DFT results

r²SCAN gives Al3Sr2 (Fdd2) a compression modulus of 39 GPa.